Simulation summary

When the gas-phase dissociative electron attachment e⁻ + GeMe(OMe)3 → Ge(OMe)3 + CH3⁻ is calculated with r²SCAN-D4//ωB97X-D3(BJ) (remark: not checked against measurements), the thermochemical threshold energy at 0 K is 3.23 eV.
We ran DFT (r2SCAN) on a Zn atom (neighbours O at 1.90, 1.93, 1.94 and 2.03 Å; nearest metal Zn at 2.90 Å; 2.32 Å from the defect) at interstitial H (charge +1; as a hydroxyl; nearest metals Zn at 2.3 Å, Zn at 2.6 Å, In at 2.6 Å, In at 2.6 Å and Ga at 2.8 Å) in amorphous In-Ga-Zn oxide (In:Ga:Zn = 5:1:3) (remark: such values missed their lab check; a learned potential made the glass) and found that its quadrupole coupling C_Q of ⁶⁷Zn is 17.4 MHz and its field-gradient asymmetry η is 0.09.
When gaseous PdOF⁻ (triplet, anion of: fluorooxopalladium) is calculated with ωB97X-D3(BJ), the zero-point energy is 0.097 eV.
When the reaction MoOCl4 → MoOCl3* + Cl* at a full inhibitor layer of butylphosphonic acid (bound by BuPO3H2 → PC4H10O3* + ½ H2; 5.9 per nm²), less one molecule per cell, on Mo(110) (clean surface) (1.54 nm² cell, gas at 10 Pa) is calculated with transition-state theory on optB88-vdW//r²SCAN+rVV10 (remark: not checked against measurements; each molecule is taken to wait as the bound ion; from a constrained structure, not a true saddle; the adsorbed precursor is ionized, so this holds only at about one per cell; the inhibitors move aside, over an unknown barrier; the reference layer relaxed to a lower form; the top may be a constrained point on the way into the layer; with estimated vibrations), the Arrhenius activation energy of the reaction from the adsorbed state (400 °C) is 1.88 eV, the log10 of the rate constant of the reaction from the adsorbed state in s⁻¹ (400 °C) is -1.9 and the log10 of the forward rate per site in s⁻¹, ignoring the reverse reaction (400 °C) is -1.9.
When TaN (P-6m2) (WC-type structure, in compression along [0001], other stresses relaxed) is calculated with DFT (r2SCAN) (remark: not checked against measurements; in r2SCAN an instability sets in before the peak), the ideal compressive strength (first peak of the true stress) is 356.1 GPa, the engineering compressive strain at the peak stress is 25 % and the ratio of the ideal strength to the Young's modulus is 0.439.
We ran RPBE//r²SCAN+rVV10 on the reaction AlCl2* + F* → Al vacancy + AlFCl2(g) at a top Al atom (originally bonded to 3 F and 3 O) on fluorinated alpha-Al2O3(0001), 10.2 F/nm² (in a rebuilt form of the surface, 1.37 nm² cell) (remark: not checked against measurements; a state may be metastable; the starting site has a lower form; the surface has many rebuilt forms, and lower ones may exist) and found that its desorption energy of the etch product is 2.62 eV.
We ran rev-vdW-DF2 on the band of the bend of SiH bonded to two C and Si (the lower in wavenumber of 2 such; one mode per cell) at the reacting site before the step CH3(g) + H* → CH4(g) (at a surface Si atom) on H-covered 3C-SiC(001)-2×1 (1.5 nm² cell) (remark: not checked against measurements; less sure, as it couples to atoms that were held) and found that its infrared intensity (per cell, field normal to the surface) is 0.0 km/mol.
When the saddle point of the gas-phase MoOF4 + Si(OCH3)(OSiH3)3 → MoO(CH3O)F3 + SiF(OSiH3)3 reaction (singlet path; second reactant: a molecular model of a methoxy group; surface modeled: silica) is calculated with ωB97X-D3(BJ), the magnitude of the imaginary frequency is 70 cm-1 and the total Hirshfeld charge on the first reactant's atoms is 0.03 e.